According to DFT (PBEsol), Be2HgZnSe4 in Cm has an E_form of -0.54 eV/atom.

At the hybrid DFT (HSE06) level, La2AgCu in Pmn21 (remark: doubtful: it includes the strain energy of another functional's geometry) shows an E_form of -0.21 eV/atom.

According to SCAN+rVV10, an isolated sheet of SiTe in Cmc21, orthorhombic (1 layer) has an E_form of 0.08 eV/atom.

At the LAK level, Sn3PtS8 in R-3m, rhombohedral (remark: doubtful: it includes the strain energy of another functional's geometry) shows an E_form of -0.51 eV/atom.

At the DFT (r2SCAN) level, Nb2Mn3Ge in R-3m, rhombohedral (remark: doubtful) shows an E_form of -0.19 eV/atom.

According to OFR2, TaPd in P4/mmm, tetragonal (remark: doubtful: it includes the strain energy of another functional's geometry) has an E_form of -0.29 eV/atom.

According to rMS-RPBEl, Mg6InAl in P4/mmm, tetragonal (remark: doubtful: it includes the strain energy of another functional's geometry) has an E_form of -0.04 eV/atom.

At the DFT (LDA) level, an isolated sheet of AlB2N3 in P63/mcm, hexagonal (1 layer) (remark: doubtful: it includes the strain energy of another functional's geometry) shows an E_form of -1.28 eV/atom.

At the DFT (LDA) level, Co4AgAl5 in P4/mmm, tetragonal (remark: doubtful: it includes the strain energy of another functional's geometry) shows an E_form of -0.52 eV/atom.

According to SevenNet-l3i5 (machine-learned potential), Ti2Ta5 in I4/mmm, tetragonal has an E_form of 0.02 eV/atom.

At the BEEF-vdW level, BeAg2SnS4 in I-4 shows an E_form of -0.49 eV/atom.

At the DFT (PBEsol) level, K2NbCl6 in P-3m1, trigonal shows an E_form of -1.63 eV/atom. In the lab, K2NbCl6 (Fm-3m) shows a formation enthalpy of -1594 kJ/mol.

At the SevenNet-l3i5 (machine-learned potential) level, ScPtNiGa in P63mc, hexagonal shows an E_form of -0.84 eV/atom.

According to BEEF-vdW, YbRu2Si2 in I4/mmm (remark: doubtful: it includes the strain energy of another functional's geometry) has an E_form of -0.78 eV/atom.

According to PET-OMat-S (machine-learned potential), Ti7NbN8 in R-3m has an E_form of -1.68 eV/atom.

According to PET-MAD-S 1.6 (machine-learned potential), LaCu2P2 in I4/mmm, tetragonal has an E_form of -0.84 eV/atom.

At the DFT (LDA) level, TaRuAu in I4mm, tetragonal (remark: doubtful: it includes the strain energy of another functional's geometry) shows an E_form of -0.15 eV/atom.

According to MACE-MPA-0 (machine-learned potential), VMo4Sn in Cmmm, orthorhombic has an E_form of 0.09 eV/atom.

According to MACE-MPA-0 (machine-learned potential), BaAl4O7 in C2/c, monoclinic has an E_form of -3.20 eV/atom.

According to PET-OMat-S (machine-learned potential), Ta4Ti3VFe4 in P2/m, monoclinic has an E_form of -0.21 eV/atom.

According to SCAN+rVV10, FeCo6NiPd in Cm (remark: doubtful: it includes the strain energy of another functional's geometry) has an E_form of -0.02 eV/atom.

At the DFT (PBEsol) level, Sr3PbZr4Se12 in Pm shows an E_form of -1.46 eV/atom.

According to r2SCAN+rVV10, SrSn2Ge2 in P-3m1, trigonal (remark: doubtful: it includes the strain energy of another functional's geometry) has an E_form of -0.28 eV/atom.

At the DFT (PBEsol) level, PbCd3Se2S2 in Cm shows an E_form of -0.52 eV/atom.

At the DFT (r2SCAN) level, NaN3 in R-3m shows an E_form of -0.13 eV/atom. As measured, it has a formation enthalpy of 21.7 kJ/mol (298.15 K).

At the DFT (r2SCAN) level, Sc5SeS5 in P-1, triclinic shows an E_form of -2.16 eV/atom.

According to DFT (PBEsol), Sn6Si5C in Cm, monoclinic has an E_form of 0.31 eV/atom.

According to DFT (PBEsol), K2HSBr in P21/m has an E_form of -1.22 eV/atom.

At the DFT (PBEsol) level, Mg3TaTi2Os6 in Cmmm, orthorhombic shows an E_form of -0.09 eV/atom.

At the TM level, Mg2Ir2Si in P4/mbm, tetragonal (remark: doubtful: it includes the strain energy of another functional's geometry) shows an E_form of -0.47 eV/atom.

At the DFT (PBEsol) level, vacancy-ordered double perovskite Rb2TiCl6 shows an E_form of -1.90 eV/atom. Experimentally, it has a formation enthalpy of -1767 kJ/mol, or -2.035 eV/atom.

At the SG4 level, ZnSnBiSb in Cc, monoclinic shows an E_form of 0.08 eV/atom.